Simulation summary

Si3Ge (P-4m2 phase) in which phosphorus substitutes for 0.694% of the silicon (2.5×10²⁰ P atoms per cubic centimeter), ordered alloy, periodic array of neutral dopants, site beside 4 Si, at the undoped r2SCAN lattice, site symmetry -42m by r2SCAN (remark: not checked against measurements; another form is close in energy, and other methods may prefer it) => mean nearest-neighbor distance of P 2.352 Å, displacement of P from the lattice site 0.00 Å, mean nearest-neighbor distance of the replaced atom in the undoped host 2.362 Å
2H-stacked MoS2 (P63/mmc) in which phosphorus substitutes for 1% of the sulfur atoms (impurity density 3.7×10²⁰ cm⁻³), bulk layered crystal, periodic array of neutral dopants, at the undoped r2SCAN+rVV10 lattice, site symmetry 3m by r²SCAN+rVV10 (remark: not checked against measurements) => mean nearest-neighbor distance of P 2.432 Å, displacement of P from the lattice site 0.05 Å, mean nearest-neighbor distance of the replaced atom in the undoped host 2.405 Å
P-doped Ge (Fd-3m, 3.12 at.% substitutional P, 1.4×10²¹ cm⁻³), periodic dopant array, charge state q = 0, cell fixed to the undoped r2SCAN lattice, local symmetry -43m by r2SCAN (remark: not checked against measurements) => mean nearest-neighbor distance of P 2.429 Å, displacement of P from the lattice site 0.00 Å, mean nearest-neighbor distance of the replaced atom in the undoped host 2.458 Å
3C polytype of SiC (F-43m) with phosphorus substituting for 6.25% of the carbon at a dopant density of 3.0×10²¹ cm⁻³, periodic dopant array, charge state q = 0, cell fixed to the undoped r2SCAN lattice, local symmetry -43m by r2SCAN (remark: not checked against measurements) => mean nearest-neighbor distance of P 2.144 Å, displacement of P from the lattice site 0.00 Å, mean nearest-neighbor distance of the replaced atom in the undoped host 1.887 Å